Task: estimate the DD-RSH-CAM result for Ar at an interstitial site in α-Al₂O₃ (remark: this charge state isn't settled).
Answer: Ar–Al nearest-neighbour bond length for charge +3 2.15 Å, Ar–O nearest-neighbour bond length for charge 0 2.17 Å and Ar–Al nearest-neighbour bond length for charge -2 2.02 Å

Task: estimate the r2SCAN result for Ar at an interstitial site in wurtzite AlN.
Answer: Ar–Al nearest-neighbour bond length for charge +2 2.24 Å, Ar–N nearest-neighbour bond length for charge +1 2.05 Å and Ar–Al nearest-neighbour bond length for charge 0 2.06 Å

Q: What does r2SCAN give for interstitial Ar in CuAu-ordered GaAlAs2 (P-4m2) (an ordered alloy)?
A: The Ar–Al nearest-neighbour bond length for charge 0 is 2.55 Å.